Computed values

Q: What does harmonic transition-state theory on optB88-vdW//rev-vdW-DF2 give for the reaction H2O2* → 2 OH* on Ir(111) precovered with 1.9 hfac per nm² (1.61 nm² cell, hfac: hexafluoroacetylacetonate) (remark: the same calculation in rev-vdW-DF2 missed its lab check on clean surfaces' barriers; the saddle has no imaginary mode on a rigid slab; any barrier to entering the layer is left out; the saddle is mainly another motion than the bond's breaking)?
A: The log10 of the reaction probability per collision from the gas (300 °C, if the layer doesn't block it) is 0.0.

Q: What does GGA-PBEsol give for the band of the scissor of CH2 bonded to C and N (mixed with the antisymmetric deformation of CH3 bonded to N; antisymmetric deformation of CH3 bonded to C; one mode per cell) at the reacting site after the step N-Hf(NH2)(NEtMe)2* + NH3 → N-Hf(NH2)2(NEtMe)* + HNEtMe (earlier: Hf(NEtMe)4 binds at N-H and loses NEtMe as HNEtMe, then NH3 replaces the grafted group's NEtMe with NH2, releasing HNEtMe) on β-Si3N4(0001) with 6.0 NH2/nm² and 6.0 NH/nm² (lateral cell size 1.5 nm²) (remark: not checked against measurements; the product may have lower forms)?
A: The infrared intensity (per cell, field normal to the surface) is 0.0 km/mol.

Q: What does r²SCAN+rVV10 give for the reaction O-H* + O-AlMe(OiPr)* → (O)2Al(OiPr)* + CH4 (later ligand exchange; following O-H* + AlMe2(OiPr) → O-AlMe(OiPr)* + CH4; the grafted Al is bonded to one O and one OH of the surface) on α-cristobalite SiO2(101) at a hydroxyl coverage of 4.9 nm⁻² (one OH per silanol Si) (periodic cell with a 1.63 nm² cross section)?
A: The highest occupied level of the slab (before the step, relative to vacuum) is -6.75 eV, the lowest unoccupied level of the slab (before the step, relative to vacuum) is -1.47 eV and the change in the cell's outward dipole (at the transition state, from the surface before the step) is 0.36 e Å.

Task: estimate the harmonic transition-state theory on r²SCAN+rVV10//rev-vdW-DF2 result for HCOOH* → HCOO* + H* on Mo(321) precovered with 7.2 Cl/nm² (simulation cell of 1.11 nm² in the surface plane) (remark: the same calculation in rev-vdW-DF2 missed its lab check on clean surfaces' barriers; the layer rearranges into a higher form than its reference, and a lower one may exist).
Answer: log10 of the forward rate constant in s⁻¹ (200 °C) 9.9, log10 of the forward rate constant in s⁻¹ (300 °C) 10.7 and log10 of the forward rate constant in s⁻¹ (400 °C) 11.2

Task: estimate the r²SCAN+rVV10 result for a free-standing (-111) film of 6 cation layers cut from monoclinic (P21/c) ZrO2 (bare, doped with 1 N for O and 1 F for O per 44 Å² cell, dopants in the outermost cation layer) (remark: not checked against measurements).
Answer: mean number of cations bound to N 4, mean bond length of N 2.130 Å, mean Bader charge of N -1.68 e, mean number of cations bound to F 2, mean bond length of F 2.180 Å and mean Bader charge of F -0.79 e

Task: estimate the r²SCAN+rVV10 result for an unsupported (0001) slab of corundum-type α-Al2O3 (space group R-3c) containing 7 cation layers (1 substitutional Ga on Al sites per 78 Å² cell, first cation layer, no adsorbates, 2×2 in-plane supercell, hkl relative to a 4.8 Å × 4.8 Å × 13.0 Å cell) (remark: this method missed its lab check).
Answer: segregation energy from the film's middle (negative if favorable) -0.525 eV per Ga

Task: estimate the LDA result for the PtSSe-on-SnS2 bilayer, AbC AbC stacked, with the PtSSe layer ordered Se-Pt-S upward (sites labeled bottom to top, uppercase for anions and lowercase for cations, strained to the same lattice parameter) (remark: not checked against measurements).
Answer: interlayer spacing between the facing atomic planes 2.681 Å, electrostatic potential step (vacuum above minus below) -723.2 mV, interlayer shear mode of rigid layers 24.2 cm-1 and interlayer breathing mode of rigid layers 28.4 cm-1

Task: estimate the ωB97M-V/C-PCM//B3LYP-D4 result for the aqueous cleavage of the Si-N bond of SiF3-N(SiH3)2 (a cluster model of silicon nitride) by H2O2 (keeping its O-O bond) (3 further explicit waters, etchant at 1 mol/L, associative path) (remark: this method missed its lab check; the change with temperature is unreliable; ωB97M-V's Si-N barriers are far below those from measured etch rates).
Answer: log10 of the Eyring rate per bond in s⁻¹ (80 °C, 1 mol/L of etchant) 1.3